When the (110) surface of KI (Pm-3m) (15.4 Å film) is calculated with optB86b-vdW (remark: doubtful: it includes the strain energy of another functional's geometry), the surface formation energy is 0.24 J m⁻². When KI (Fm-3m) is measured, the surface energy is 0.139 J/m² ((001) face, extrapolated to 0 K, cleavage or contact angle).

We ran PBE on the (010) surface plane of MoNbW (Fmm2) (6.8 Å thick film) and found that its surface formation energy is 2.87 J m⁻².

When the (10-10) surface plane of wurtzite CdO (P63mc) (12.4 Å thick film) is calculated with PBE (remark: doubtful: it includes the strain energy of another functional's geometry), the surface formation energy is 0.92 J m⁻². In the lab, CdO (Fm-3m) shows a mean surface energy of 0.5 J/m² (rough surface enthalpy from heat of dissolution of powder, heat of solution calorimetry).

When the (001) surface of IrPtSi2 (P21/m) (18.3 Å film) is calculated with optB86b-vdW (remark: doubtful: it includes the strain energy of another functional's geometry), the surface formation energy is 2.18 J m⁻².

When the (010) surface plane of Ag2Ni3Sn2 (Cm) (6.0 Å thick film) is calculated with LDA (remark: doubtful: it includes the strain energy of another functional's geometry), the surface formation energy is 1.34 J m⁻².

We ran r2SCAN on the (100) surface plane of AuKS (Cmcm) (12.5 Å thick film) and found that its surface formation energy is 0.23 J m⁻².

When the (11-20) surface plane of GaSe (P63/mmc) (7.7 Å thick film) is calculated with AM05 (remark: doubtful: it includes the strain energy of another functional's geometry), the surface formation energy is 0.17 J m⁻².

When the (100) surface plane of stishovite (O2Si) (8.4 Å thick film) is calculated with PBE (remark: doubtful: it includes the strain energy of another functional's geometry), the surface formation energy is 1.09 J m⁻². Measurements on O2Si (phase not stated) find a mean surface energy of 0.307 J/m² (silica).